DFT results

H⁻ + SiO(OH)⁺ ion-pair channel of gas-phase Si(O)H(OH) under electron impact; ωB97M-V//ωB97X-D3(BJ) (remark: not checked against measurements); thermochemical threshold at 0 K 12.08 eV
reaction Sn(NH2)(g) + e⁻ → Sn⁺(g) + NH2⁻(g) + e⁻; B2GP-PLYP-D3(BJ)//ωB97X-D3(BJ) (remark: not checked against measurements); thermochemical threshold at 0 K 9.44 eV
gas-phase ion-pair formation e⁻ + ZnH(NEt2) → Zn(NEt2)⁺ + H⁻ + e⁻; B2GP-PLYP-D3(BJ)//ωB97X-D3(BJ) (remark: not checked against measurements); thermochemical threshold at 0 K 10.02 eV
gas-phase dissociative electron attachment e⁻ + La(tBu)Cl2 → La(tBu)Cl + Cl⁻; r2SCAN-D4//ωB97X-D3(BJ) (remark: not checked against measurements); thermochemical threshold at 0 K 1.77 eV
the gas-phase dissociative electron attachment e⁻ + TeH(NCO) → Te(NCO) + H⁻; B2GP-PLYP-D3(BJ)//ωB97X-D3(BJ) (remark: not checked against measurements); thermochemical threshold at 0 K 1.97 eV
the gas-phase dissociative ionization e⁻ + SeH(iPr) → Se(iPr) + H⁺ + 2 e⁻; B2GP-PLYP-D3(BJ)//ωB97X-D3(BJ) (remark: not checked against measurements); thermochemical threshold at 0 K 16.70 eV
gas-phase ion-pair formation e⁻ + SnH2(tBu) → SnH2⁻ + tBu⁺ + e⁻; PBE0-D3(BJ)//ωB97X-D3(BJ) (remark: not checked against measurements); thermochemical threshold at 0 K 6.81 eV
gas-phase electron-impact dissociative ionization e + TiOI2 → TiOI⁺ + I + 2e; ωB97M-V//ωB97X-D3(BJ) (remark: not checked against measurements; includes a large, rough spin-orbit shift); thermochemical threshold at 0 K 10.85 eV
gas-phase dissociative electron attachment e⁻ + BH2Et → BH2⁻ + C2H5; B2GP-PLYP-D3(BJ)//ωB97X-D3(BJ) (remark: not checked against measurements; a ground state's spin is unsure); thermochemical threshold at 0 K 4.10 eV
capture of a free electron by vapor-phase Se(NH2)2 with dissociation to Se(NH2)⁻ + NH2; CCSD(T)//ωB97X-D3(BJ) (remark: not checked against measurements); thermochemical threshold at 0 K 0.92 eV
gas-phase dissociative electron attachment e⁻ + La(vinyl)Cl2 → LaCl2⁻ + C2H3; CCSD(T)//ωB97X-D3(BJ) (remark: not checked against measurements); thermochemical threshold at 0 K 1.99 eV
the gas-phase dissociative ionization e⁻ + Ni(O)H → NiH + O⁺ + 2 e⁻; B2GP-PLYP-D3(BJ)//ωB97X-D3(BJ) (remark: not checked against measurements; a ground state's spin is unsure; spin-contaminated); thermochemical threshold at 0 K 16.77 eV
gas-phase dissociative electron attachment e⁻ + CuCl(NMe3) → Cu(NMe3) + Cl⁻; r2SCAN-D4//ωB97X-D3(BJ) (remark: not checked against measurements); thermochemical threshold at 0 K 1.46 eV
electron-induced heterolytic dissociation HfF4(PH3) → HfF4⁻ + PH3⁺ in the gas phase; r2SCAN-D4//ωB97X-D3(BJ) (remark: not checked against measurements); thermochemical threshold at 0 K 9.65 eV
gas-phase dissociative electron attachment e⁻ + guan → (CH3)2NCNCH(CH3)2 + NiPr⁻, parent molecule: the neutral radical of the N,N'-diisopropyl-2-dimethylamidoguanidinato ligand; PBE0-D3(BJ)//ωB97X-D3(BJ) (remark: not checked against measurements); thermochemical threshold at 0 K 3.00 eV
the gas-phase dissociative ionization e⁻ + BCl(OtBu) → BCl + OtBu⁺ (rearranged) + 2 e⁻; PBE0-D3(BJ)//ωB97X-D3(BJ) (remark: not checked against measurements); thermochemical threshold at 0 K 10.30 eV
gas-phase dissociative ionization e⁻ + Zr(CH2tBu)Cl3 → Zr(CH2tBu)Cl2 + Cl⁺ + 2 e⁻; B2GP-PLYP-D3(BJ)//ωB97X-D3(BJ) (remark: not checked against measurements); thermochemical threshold at 0 K 18.06 eV
gas-phase dissociative ionization e⁻ + GeH3Et → GeH3 + C2H5⁺ + 2 e⁻; r2SCAN-D4//ωB97X-D3(BJ) (remark: not checked against measurements); thermochemical threshold at 0 K 11.16 eV
reaction SiH3Br(g) + e⁻ → SiH3(g) + Br⁻(g); r2SCAN-D4//ωB97X-D3(BJ) (remark: not checked against measurements); thermochemical threshold at 0 K 0.51 eV
Br⁻ + SnBr⁺ ion-pair channel of gas-phase SnBr2 under electron impact; CCSD(T)//ωB97X-D3(BJ) (remark: not checked against measurements); thermochemical threshold at 0 K 7.13 eV
gas-phase ion-pair formation e⁻ + Ta(NtBu)(NMe2)3 → Ta(NtBu)(NMe2)2⁺ + NMe2⁻ + e⁻; PBE0-D3(BJ)//ωB97X-D3(BJ) (remark: not checked against measurements); thermochemical threshold at 0 K 9.30 eV
gas-phase dissociative ionization e⁻ + TeH(NEtMe) → TeH + NEtMe⁺ (rearranged) + 2 e⁻; B2GP-PLYP-D3(BJ)//ωB97X-D3(BJ) (remark: not checked against measurements); thermochemical threshold at 0 K 6.82 eV
the gas-phase dissociative ionization e⁻ + CoCl(tmeda) → Co(tmeda)⁺ + Cl + 2 e⁻, tmeda: tetramethylethylenediamine; PBE0-D3(BJ)//ωB97X-D3(BJ) (remark: not checked against measurements); thermochemical threshold at 0 K 9.42 eV
gas-phase negative-ion formation process ReH + e⁻ → H⁻ + Re; r2SCAN-D4//ωB97X-D3(BJ) (remark: not checked against measurements); thermochemical threshold at 0 K 1.65 eV